DFT results

With r2SCAN on r2SCAN+rVV10 geometries, we obtain for a surface Pd atom (bonded to 9 Pd, and to C of the adsorbate; 0.1 Å above the adsorbate-free surface's top heavy atom) beside intact adsorbed acetylacetone (enol) on adsorbate-free Pd (111) facet (adsorbed at a surface density of 0.95 × 10¹⁴ per cm²) an atoms-in-molecules (AIM) charge on Pd in the ground state of 0.05 e and a Bader charge on Pd in the core-hole state, including the charge of the hole of 0.24 e.